## barium titanium zirconium oxide (Ba3Ti2ZrO9) (space group Cmmm, orthorhombic)
DFT (PBEsol) results
formation energy per atom: -3.24 eV atom⁻¹

## lithium manganese oxide (LiMn2O3) (space group C2/c, monoclinic)
DFT (PBEsol) results
remark: not the ground state
D(E) averaged from about 0.4 eV below to about 0.4 eV above EF: 0.356 states/eV per atom
DOS spin polarization near EF: -20.09 %
maximum local spin moment: 3.636 μB

## tin carbide (SnC) (space group P63mc, hexagonal), started as P63mc (form 2)
DFT-LDA results
remark: doubtful: it includes the strain energy of another functional's geometry
formation energy per atom: 0.84 eV atom⁻¹

## manganese tin sulfide (MnSnS3) (space group R3m, rhombohedral)
vdW-DF-C09 results
formation energy per atom: -0.65 eV atom⁻¹